Simulation summary

We ran r²SCAN on r²SCAN+rVV10 geometries on the 6-cation-layer free-standing (0001) slab of hexagonal wurtzite ZnO (P63mc) (2×2 surface unit cell, area 36 Å², 4 Cl⁻ added to the positively charged face and an equal number of H⁺ to the negatively charged face) (remark: not checked against measurements; includes the effect of the field from its faces' net charge; the bare film is only metastable) and found that its ΔE_rxn per pair of charges added to the faces (clean-slab reference, HCl consumed, exothermic if negative) is -1.503 eV.

We ran r²SCAN+rVV10 on the reaction O-H* + ZrBr4 → O-ZrBr3* + HBr (first ligand exchange) on (101)-oriented alpha-cristobalite SiO2 with a silanol number of 4.9 OH/nm2 (all single silanols) (1.63 nm² supercell) and found that its highest occupied level of the slab relative to the vacuum level before the reaction is -8.31 eV, its E_LUMO of the slab vs. vacuum (before the step) is -1.59 eV, its highest occupied orbital energy E_HOMO of the reacted slab (vacuum level at zero, any gaseous product desorbed) is -7.65 eV and its slab ε_LUMO referenced to the vacuum level (after the step, any evolved gas removed) is -3.63 eV.

When the elementary step cyclo[C(CH2O)CHCHCHCH]* → cyclo[C(CHO)CHCHCHCH]* + H* on the Ir(100) surface is calculated with rev-vdW-DF2, the length of the breaking C-H bond in the transition state is 1.57 Å, the magnitude of the imaginary vibrational wavenumber at the saddle point, slab kept rigid is 706 1/cm, the net adsorbate charge at the transition state from Bader analysis is -0.49 e and the ZPE correction to Ea,fwd is -0.19 eV.

When a Mg_B-O_N pair in h-boron nitride (defect charge 0, lattice constants taken from experiment) is calculated with r²SCAN, the N Bader charge (one atom, 3.0 Å from the defect center) is -2.27 e, the B Bader charge (one atom, 3.0 Å from the defect center) is 2.22 e, the avg. Bader charge (2 B sites, 3.1 Å from defect center) is 2.21 e and the avg. Bader charge (2 N sites, 3.4 Å from defect center) is -2.23 e.

When vacancy-mediated Na diffusion in AlIr (Pm-3m) (Al-site substitutional–vacancy pair, vacancy also on the Al site) is calculated with PBEsol on r²SCAN geometries (remark: the same calculation in r2SCAN missed its lab check; may not be converged with the cell's size; an upper bound), the Ea for diffusion at constant cv is 2.73 eV.

When an isolated Ir adatom on monolayer-H-covered diamond(111), one H bonded to each top C atom is calculated with transition-state theory on PBEsol (remark: the same calculation in r2SCAN+rVV10 missed its lab check on barriers; it has partly or wholly broken a bond of the surface; the prefactor is assumed, and may be tenfold off), the adatom hop rate per path along the easy diffusion direction at 25 °C is 2.1e-05 s⁻¹, the adatom hop rate per path along the easy diffusion direction at 100 °C is 0.084 s⁻¹, the adatom hop rate per path along the easy diffusion direction at 250 °C is 1200 s⁻¹ and the adatom hop rate per path along the easy diffusion direction at 400 °C is 250000 s⁻¹.

We ran transition-state theory on r²SCAN+rVV10 on the reaction O-SnMe3* + H2O → O-SnMe2(OH)* + CH4 (co-reactant's ligand exchange; following O-H* + SnMe4 → O-SnMe3* + CH4; the grafted Sn is bonded to one O of the surface) on hydroxylated β-Ga2O3(010) with 5.8 terminal and 5.8 bridging OH/nm² (1.37 nm² surface cell) (remark: this method missed its lab check on barriers) and found that its log10 k (s⁻¹) for barrier crossing from the adsorbed state, 400 °C is 2.9.

When a Mo atom (bonded to O and 4 Cl, and to Rh of the surface) of intact adsorbed MoOCl4 on uncovered (111) face of rhodium (adsorbed at a surface density of 1.01 × 10¹⁴ per cm²) is calculated with r²SCAN+rVV10 (remark: at best metastable, as a reacted form is lower), the Mo–O bond length is 1.67 Å, the shortest Mo–Cl bond is 2.42 Å, the distance from Mo to its farthest bonded Cl neighbor is 2.46 Å, the adsorbate–substrate bond distance d(Mo–Rh) is 2.68 Å and the vertical offset Δz from the highest non-H atom of the pre-adsorption surface is 2.6 Å.

We ran HSE06 on r²SCAN+rVV10 geometries on wurtzite ZnO with 25% Be on the cation sublattice ((0001) film under -1% biaxial strain, one quasirandom Zn36Be12O48 supercell, lowest of the unconstrained polarization-reversal paths found, 48 f.u. reversed) (remark: not checked against measurements) and found that its ferroelectric switching barrier is 33.0 meV per formula unit.

We ran binary-encounter-Bethe (BEB) theory on G0W0 levels//ωB97X-D3(BJ) on gaseous As(OMe)3 (name: trimethoxyarsine) (remark: not checked against measurements) and found that its total electron-impact ionization cross section at 70 eV is 17.8 Å², its total electron-impact ionization cross section at 100 eV is 17.7 Å², its total electron-impact ionization cross section at 200 eV is 14.4 Å², its total electron-impact ionization cross section at 500 eV is 8.63 Å² and its total electron-impact ionization cross section at 1000 eV is 5.27 Å².

We ran LAK on r²SCAN geometries on an O atom (bonded to 1 In, 1 Ga and 1 Zn at 1.79 to 2.06 Å) in amorphous InGaZnO_x (In/Ga/Zn molar ratio 3/2/1) (quenched sample no. 7, free of defects) (remark: such values missed their lab check; a learned potential made the glass) and found that its oxygen-17 quadrupolar coupling C_Q is 4.57 MHz.

When a Ca_Ga-Mg_Ga pair in wurtzite gallium nitride (P63mc) (q = -1, S = 1/2, approximate Cs symmetry) is calculated with DD-PBE0 on HSE06 geometries, the summed spin population Σρ(Ca) is 0.05 electrons, the summed spin population Σρ(Ga) is -0.01 electrons, the summed spin population Σρ(Mg) is 0.00 electrons and the summed spin population Σρ(N) is 0.96 electrons.